r²SCAN run on dimolybdenum carbide (space group Pbcn, no. 60), Fᵢ diffusion (remark: not checked against measurements) finished: migration barrier for 3D diffusion without ZPE correction = 1.94 eV, zero-point-corrected energy barrier to three-dimensional migration = 1.95 eV
r²SCAN run on cobalt disilicide (space group Fm3̄m, no. 225), Hᵢ diffusion (remark: not checked against measurements) finished: migration barrier for 3D diffusion without ZPE correction = 0.17 eV, zero-point-corrected energy barrier to three-dimensional migration = 0.14 eV
r²SCAN+rVV10 on rescaled r²SCAN geometries run on iridium oxide (space group P4₂/mnm, no. 136), Clᵢ diffusion, at the energy minimum Cl displaces one O atom and sits on its lattice site (remark: not checked against measurements; an unconverged hop may be higher; a lower path may have been missed; reaching this path from the most stable site may cost more) finished: migration barrier for 3D diffusion without ZPE correction = 0.91 eV, ZPE-corrected 3D migration barrier (ZPE from r2SCAN) = 0.91 eV
PBEsol on rescaled r²SCAN geometries run on titanium carbide (space group Fm3̄m, no. 225), Nᵢ diffusion, at the energy minimum N displaces one C atom and sits on its lattice site (remark: not checked against measurements; the lowest interstitial has a host atom off its site, which may take a high barrier to reach; in the undisturbed crystal it would dissolve less, bind to vacancies much more strongly and perhaps move faster) finished: migration barrier for 3D diffusion without ZPE correction = 3.04 eV, ZPE-corrected 3D migration barrier (ZPE from r2SCAN) = 3.02 eV